stannite Cu2ZnGeS4 [I-42m], Si substituting for Zn, 1 in 4
functional: DFT (PBEsol)
remark: doubtful
net magnetic moment of the simulation cell (spin only): 0.323 μB
highest spin magnetic moment among all atomic sites: 0.026 μB

monoclinic In3Al3GaP2As5 [Cm]
functional: HSE06 hybrid DFT
volumetric mass density: 4.531 g/cm^3
mean nearest-neighbor separation: 2.453 Å
cell length a: 17.88 Å
unit-cell edge length b: 4.101 Å
cell parameter along the c axis: 10.05 Å
β angle of the conventional unit cell: 112.1 degrees

CaAg3Ga3 [P21/m], (010) surface, 8.7 Å film
functional: HSE06 hybrid DFT
workfunction: 3.83 eV

trigonal ZrTa3W8 [P3m1]
functional: r2SCAN meta-GGA
volume per atom: 17.6 Å^3/atom

monoclinic K2Cd2STe2 [C2/m], neutral O interstitial, 28-site supercell
functional: HSE06 hybrid DFT
theoretical largest gap near EF: 2.099 eV
theoretical energy gap between occupied and unoccupied states: 2.099 eV

orthorhombic CsRb3Br4F4 [Amm2]
functional: r2SCAN meta-GGA
CBM effective mass: 1.36 m₀

triclinic AuInTe4 [P-1]
functional: HSE06 hybrid DFT
remark: doubtful
theoretical band gap: 0.00 eV

monoclinic Ti8N3O [C2/m], C dopant on a N site (site 1 of 2), substitution level 1/9
functional: r2SCAN meta-GGA
cell length a: 9.559 Å
unit-cell edge length b: 5.991 Å
cell parameter along the c axis: 7.079 Å
average bond length at the dopant site (6 nearest neighbors): 2.107 Å
volume change per atom: 0.512 %

tetragonal MgCd3Te4 [I-42m], neutral Te vacancy defect, 32-atom supercell, elemental reference states
functional: PET-OMat-S (machine-learned potential)
formation enthalpy: 2.71 eV

tetragonal ZrRhPdAl [I-4m2], (100) surface plane, t_film = 6.2 Å
functional: AM05
remark: doubtful: it includes the strain energy of another functional's geometry
surface energy per unit area: 2.01 J m⁻²

tetragonal NbVMn2 [P4/mmm]
functional: DFT-LDA
remark: doubtful
⟨vF⟩: 3.794 10⁵ m/s

monoclinic PtCuAl4 [C2/m], (001) surface plane, t_film = 7.0 Å
functional: DFT (PBEsol)
surface energy per unit area: 1.90 J m⁻²

tetragonal Y2RhAl8 [P4/mmm], neutral Al vacancy defect (site 1 of 3), 33-site supercell
functional: r2SCAN meta-GGA
mean radial displacement of the defect's first coordination shell (positive outward): 0.007 Å
largest atomic shift in the host crystal: 0.059 Å

tetragonal Ag2CuSnSe4 [I-42m], neutral Se-on-Sn antisite, 32-atom supercell, elemental reference states
functional: r2SCAN+SOC
remark: doubtful: it includes the strain energy of another functional's geometry
formation enthalpy: 2.39 eV

tetragonal HfZrGa2 [I4_1md]
functional: r2SCAN meta-GGA
remark: without LO-TO splitting
ω_max(Γ): 257 cm-1

Au4In5Sn3 [I-42m], Hg substituting for In (site 3 of 3), 10% Hg
functional: r2SCAN meta-GGA
near-Fermi-level density of states (DOS, window half-width ≈ 0.4 eV): 0.315 states/eV per atom